Calculated properties

diamond-cubic carbon, Br hopping between interstitial positions, charge state -1
functional: HSE06
remark: r2SCAN's barrier changed by +0.36 eV from the smaller supercell to the larger, so it may not be converged in the cell's size; r2SCAN's value in the smaller cell, where this and the later corrections are taken, differs from the larger cell's by 0.38 eV; not checked against measurements
migration energy for three-dimensional diffusion: 5.71 eV

tetragonal SrNi₂As₂ [I4/mmm], neutral Sr vacancy, Sr-rich growth conditions
functional: r2SCAN
defect formation energy (no ionic relaxation): 3.45 eV
change in net magnetisation: 0.0 μB

Y2ScN3 [P-3m1], (10-10) surface, ending in YN over ScN, from the bulk band edges
functional: r2SCAN
valence band maximum below the vacuum level: 3.40 eV

triclinic Bi₇Nb₃O₁₈ [P1], Nb-on-Bi antisite, position 1a, x/a = 0.62, y/b = 0.8, z/c = 0.62
functional: r²SCAN with HSE06 band edges
remark: further charges may be stable
no. of unpaired electrons for defect charge +2: 0.00
no. of unpaired electrons for defect charge +1: 1

rhombohedral Ho₂Zn₁₇ [R3̄m], (011̄2) face, outermost layer a half layer of Zn, subsurface Ho
functional: r2SCAN
vertical relaxation of surface zinc (negative towards the centre of the slab): -0.06 Å

monoclinic BaLaBS₄ [P2₁/m], (101̄) face, outermost layer La, subsurface 2 S
functional: r2SCAN
tensile surface stress τ averaged over in-plane directions: 0.5 N/m

triclinic magnesium pyrovanadate (Mg₂V₂O₇) [P1̄], Mg-site Eu, atomic position 2i: 0.07, 0.29, 0.58
functional: r²SCAN with HSE06 band edges
emission bandwidth at room temperature for hole capture by a center of charge 0: 0.50 eV

monoclinic zirconium oxide [P2₁/c], O-site F neighboring Zr-site Sr
functional: HSE06
remark: the host may rearrange around F_O–Sr_Zr(+1)
transition level ε(1-/1+) measured from the VBM: 1.10 eV
transition level ε(1-/1+) measured down from the CBM: 4.10 eV

Cu2MgSiTe3S [Cm], Te on S's site, in the growth that favours it most
functional: r²SCAN+rVV10 with HSE06 band edges
remark: Its formation energy is below zero at every Fermi level, so either the crystal takes up this defect in bulk, or a competing phase that would limit it isn't listed
formation energy in the 0 charge state with the Fermi level at the valence band maximum: -0.33 eV

orthorhombic copper cadmium germanium sulfide, Cu-on-Cd antisite
functional: r²SCAN with HSE06 band edges
no. of unpaired electrons for defect charge 0: 1
no. of unpaired electrons for defect charge -1: 0.00

β-BaV₂(P₂O₇)₂, (001) face, outermost layer O, subsurface PO, from the bulk band edges
functional: r²SCAN+U
valence band maximum below the vacuum level: 7.85 eV

niobium trisulphide-I [P1̄], (100) face, outermost layer S, subsurface S and Nb, from the bulk band edges
functional: r²SCAN+rVV10
valence band maximum below the vacuum level: 4.77 eV

HfSiO4 [I41/amd], N on O's site
functional: HSE06
remark: N_O(+5) may not be converged; the host may rearrange around N_O(+5)
transition level ε(2+/5+) measured from the VBM: 0.94 eV
transition level ε(2+/5+) measured down from the CBM: 6.30 eV

HgCdTe2 [P3m1], (10-10) surface, ending in half a plane of HgTe over CdTe, from the bulk band edges
functional: HSE06
electron affinity (EA): 4.79 eV

B₀.₅Al₃.₅C₃ [R3̄m], random mixed crystal
functional: r2SCAN
ΔH_mix: 46.0 meV/atom
alloy interaction parameter: 0.736 eV per shared site
calculated density: 2.92 g/cm3
volume in excess of the Vegard's law prediction: 2.9 %

Zr3SnO8 [I-42m], neutral Sn vacancy, Sn-rich
functional: r2SCAN
remark: Another defect let the crystal relax to a form that is 2 meV per atom lower, so the crystal is unstable at 0 K
E_f: 8.56 eV